DFT results

- NiAs-type AlAs: DFT-LDA compression modulus 93 GPa [expt.: bulk modulus 73 GPa (NiAs type, high-pressure phase, extrapolated to zero pressure, EDXD)]
- 3R-NbSe2 (space group R3m): r2SCAN+D3(BJ) compression modulus 47 GPa [expt.: NbSe2 (P63/mmc): bulk modulus 41 GPa]
- monoclinic NbHfMgC (space group P2/m), superlattice with a 1 + 1 repeat: PET-MAD-S 1.6 (machine-learned potential) compression modulus 103 GPa
- tetragonal BiGa2CoLa (space group P4/mmm): r²SCAN compression modulus 72 GPa
- cubic RhCoCr4 (space group F-43m), superlattice with a 1 + 1 repeat: PET-OMat-S (machine-learned potential) compression modulus 225 GPa
- ScAlO3 (space group Pm-3m): MACE-MPA-0 (machine-learned potential) compression modulus 216 GPa [expt.: ScAlO3 (orthorhombic perovskite, Pnma): bulk modulus 218 GPa (298 K)]
- CaCoAuSiGe (space group P-4m2), 2 + 2 superlattice: PET-OMat-S (machine-learned potential) compression modulus 85 GPa
- trigonal Bi2Eu2Sr (space group P-3m1): PET-OMat-S (machine-learned potential) compression modulus 29 GPa
- orthorhombic Cu4PbCaO6 (space group Pmm2), superlattice with a 1 + 1 repeat: GGA-PBEsol compression modulus 70 GPa
- tetragonal Nb2LaSi2C (space group P4/mmm): MACE-MPA-0 (machine-learned potential) compression modulus 150 GPa
- Ti3S (space group Cmcm): PET-OMAD-S (machine-learned potential) compression modulus 131 GPa
- tetragonal Al2YLaO6 (space group P4/mmm), superlattice with a 1 + 1 repeat: GGA-PBEsol compression modulus 212 GPa
- orthorhombic Co2FeMnGe2 (space group Pmc21), superlattice with a 1 + 1 repeat: MACE-MPA-0 (machine-learned potential) compression modulus 143 GPa
- trigonal Bi2Se2ICl (space group P3m1), superlattice with a 1 + 1 repeat: optPBE-vdW compression modulus 20 GPa
- tetragonal RuLaGe (space group P4/nmm): HSE compression modulus 72 GPa
- orthorhombic PtNiMo2 (space group Pmm2), superlattice with a 1 + 1 repeat: EAM (force field) compression modulus 132 GPa
- monoclinic Zr8TeSe2S (space group Cm), superlattice with a 1 + 1 repeat: SevenNet-0 (machine-learned potential) compression modulus 112 GPa
- Fe2CuCo2NiCd2 (space group P-4m2): SevenNet-l3i5 (machine-learned potential) (remark: doubtful: it relaxed to a cell whose proportions differ from the given one's by over 8%) compression modulus 131 GPa
- orthorhombic PtLaGe2 (space group Cmcm): SevenNet-l3i5 (machine-learned potential) compression modulus 90 GPa
- cubic PbTi3 (space group Pm-3n): MACE-MPA-0 (machine-learned potential) compression modulus 106 GPa
- tetragonal Ru3WTi2Ta2 (space group P4mm), superlattice with a 2 + 2 repeat: HSE compression modulus 248 GPa
- FeCoPd3 (space group R3m): EAM (force field) compression modulus 186 GPa
- WRh2Cu (space group I4/mmm): PET-OMat-S (machine-learned potential) compression modulus 249 GPa
- LaCoInGaBi (space group Pmm2), 2 + 2 superlattice: GGA-PBEsol compression modulus 73 GPa
- orthorhombic Ti2ZrHfGe8 (space group Pmm2), superlattice with a 1 + 1 repeat: PET-MAD-S 1.6 (machine-learned potential) compression modulus 105 GPa
- rhombohedral PdPtZr3Hf3 (space group R-3), superlattice with a 2 + 2 repeat: PET-OMat-S (machine-learned potential) compression modulus 117 GPa
- trigonal WMoO6 (space group P3), superlattice with a 1 + 1 repeat: PET-MAD-S 1.6 (machine-learned potential) compression modulus 87 GPa
- cubic AlNiCoTa (space group F-43m), superlattice with a 1 + 1 repeat: PET-OMat-S (machine-learned potential) compression modulus 196 GPa
- Cs2MoI3Br3 (space group P-3m1), 2 + 2 superlattice: PET-OMat-S (machine-learned potential) compression modulus 5 GPa
- cubic MgCa3N (space group Pm-3m): GGA-PBEsol compression modulus 45 GPa
- tetragonal BiTaTi (space group P4/nmm): GGA-PBEsol compression modulus 133 GPa
- orthorhombic CuPdTi2Hf2 (space group Cmm2), superlattice with a 2 + 2 repeat: MACE-MPA-0 (machine-learned potential) compression modulus 122 GPa